P1 Sb1 Se3 (No. 160) / r²SCAN+rVV10 with independent particles and HSE06's gap / high-frequency dielectric constant ε∞ in the independent-particle approximation: 31.29 / polarization anisotropy of the absorption onset: 0.01 eV / α(589 nm): 67.77 per μm
Li3NbS4 (P-43m) / r²SCAN with independent particles and HSE06's gap / high-frequency dielectric constant ε∞ in the independent-particle approximation: 4.90 / constringence: 10.9 / polarization anisotropy of the absorption onset: 0.00 eV / theoretical maximum solar cell efficiency for a film 500 nm thick: 0.9 % / α(589 nm): 0.00 per μm
Ge2 S1 Se1 (No. 26) / an independent-particle absorption spectrum (r²SCAN, shifted to HSE06's gap) / high-frequency dielectric constant ε∞ in the independent-particle approximation: 10.17 / static birefringence Δn (IPA): 0.066 / long-wavelength refractive index (IPA): 3.19 / polarization anisotropy of the absorption onset: 0.55 eV / theoretical absorption onset relative to the band gap: 0.65 eV
CsZnAs (Imma), gap: HSE06, wavelength: 589, thickness: 500 / r²SCAN with independent particles and HSE06's gap / high-frequency dielectric constant ε∞ in the independent-particle approximation: 6.42
NaCuS (Cmcm) / an independent-particle absorption spectrum (r²SCAN+rVV10, shifted to HSE06's gap) / high-frequency dielectric constant ε∞ in the independent-particle approximation: 5.04 / constringence: 11.1 / polarization anisotropy of the absorption onset: 0.19 eV / theoretical absorption onset relative to the band gap: 0.73 eV
As1 Sr1 (No. 194), gap: own, wavelength: 589, thickness: 500 / r²SCAN with independent particles and r²SCAN's gap / high-frequency dielectric constant ε∞ in the independent-particle approximation: 9.40
Cs2 F5 O1 V1 (No. 107), gap: HSE06, wavelength: 589, thickness: 500 / PBEsol with independent particles and HSE06's gap / high-frequency dielectric constant ε∞ in the independent-particle approximation: 2.67
Na2 Pd1 Te2 (No. 36), gap: own, wavelength: 589, thickness: 500 / r²SCAN with independent particles and r²SCAN's gap / high-frequency dielectric constant ε∞ in the independent-particle approximation: 10.12
K1 Mg1 P1 (No. 129) / r²SCAN+rVV10 with independent particles and HSE06's gap / high-frequency dielectric constant ε∞ in the independent-particle approximation: 5.79 / polarization anisotropy of the absorption onset: 0.42 eV / theoretical maximum solar cell efficiency for a film 500 nm thick: 8.8 % / α(589 nm): 0.00 per μm
BaSbO3Br (R-3) / an independent-particle absorption spectrum (r²SCAN, shifted to HSE06's gap) / high-frequency dielectric constant ε∞ in the independent-particle approximation: 3.18 / constringence: 37.3 / polarization anisotropy of the absorption onset: 0.36 eV / theoretical absorption onset relative to the band gap: 0.08 eV
KICl2 (R-3m), gap: HSE06, wavelength: 589, thickness: 500 / PBE with independent particles and HSE06's gap / high-frequency dielectric constant ε∞ in the independent-particle approximation: 3.04
BaYAgTe3 (Cmcm) / r²SCAN+rVV10 with independent particles and HSE06's gap / high-frequency dielectric constant ε∞ in the independent-particle approximation: 7.89 / polarization anisotropy of the absorption onset: 0.78 eV / theoretical maximum solar cell efficiency for a film 500 nm thick: 17.1 % / α(589 nm): 1.43 per μm